DFT results

When CoW2P2 in P-4m2 is calculated with r²SCAN, the elastic shear modulus is 124 GPa and the Young's modulus (Y) is 322 GPa. We ran PBE force theorem, mean field on antiperovskite PdCo3N (transition: Curie) and found that its mean-field Curie temperature from the magnetic force theorem is 971 K. When Cu2Ca3O4F2 in I4/mmm is calculated with r²SCAN, the net magnetic moment μ is 0.00 μ_B/atom. When brownmillerite GaMnCa2O5 in Ima2 is calculated with r²SCAN, the formation energy per atom is -2.66 eV per atom.